{"formula": "Ta2N (tantalum heminitride)", "sg": "P-31m", "case": "solute Sc atoms, rich limits from the elemental reference phases or the onset of spontaneous vacancy formation, neglecting secondary compound phases", "xc": "RPBE on r2SCAN geometries", "remark": "the same calculation in r2SCAN missed its lab check", "activation energy for Ta-vacancy-mediated diffusion at equilibrium under Ta-rich conditions, referenced to the most stable site [eV]": 5.79, "activation energy for Ta-vacancy-mediated diffusion at equilibrium under N-rich conditions, referenced to the most stable site [eV]": 4.62}